Calculated properties

At the WC level, orthorhombic Ni3Cu3Sn2 [Pmmm, No. 47] shows a DOS within ~0.2 eV of EF of 0.546 states/eV per atom.

At the optB86b-vdW level, tetragonal ZrHf2Zn3 [P4/mmm, No. 123] (in the unit cell of ZrTi2Zn3) shows a DOS within ~0.2 eV of EF of 0.214 states/eV per atom.

According to DFT-PBEsol, orthorhombic ErCoIr4 [Cmmm, No. 65] (under 10 GPa pressure) has a DOS within ~0.2 eV of EF of 1.614 states/eV per atom, a spin polarization around the Fermi energy of -20.34 % and a maximum spin magnetic moment on a single atom of 2.625 μ_B.

According to DFT-r2SCAN, VZrCN [R3m] (-1% uniaxial strain along [0001]) has a mean atomic volume of 10.6 Å^3/atom.